First-principles data

VMoN₂ in P3̄m1; PBEsol; volume 9.2 Å^3/atom
LuSbPNF2 in Pmm2, 1 + 1 superlattice; PBE; volume 16.7 Å^3/atom
ordered SnTe₀.₂₅S₀.₂₅Se₀.₅ in P4/mmm, SL with (m, n) = (3, 3); PBE (remark: doubtful: differences from other cells or methods may come from unequal k-meshes, smearings or other settings); volume 28.4 Å^3/atom
ordered Na₀.₅Li₀.₅Ta₀.₅Nb₀.₅O₃ in R3, SL with (m, n) = (1, 1); LDA; volume 11.0 Å^3/atom
Li6O2BrCl in P4/mmm, 2 + 2 superlattice; PBEsol; volume 11.7 Å^3/atom
ZrTi in P-3m1, 4 + 4 superlattice; PBEsol; volume 19.5 Å^3/atom
PdNiSTe in P3m1; PBE; volume 17.8 Å^3/atom
PdPtCd4Zn2 in Pmm2, 1 + 1 superlattice; PBE; volume 17.9 Å^3/atom